Simulation summary

formula & case & method & remark & log k$_{b}$ (base 10, backward reaction, s⁻¹) at 250 °C \\
\hline
clean (100)-oriented TiN surface & reaction [C2H3O2]* + Mo(CO)6 → [C2H3O2]Mo(CO)5* + CO at a full inhibitor layer of acetic acid (bound by AcOH → C2H3O2* + ½ H2; 5.6 per nm²), less one molecule per cell,, 1.78 nm² supercell, gas pressure 10 Pa & transition-state theory on optB88-vdW//r2SCAN+rVV10 & not checked against measurements; an upper limit; other bonds change too; with estimated vibrations & 9.9 \\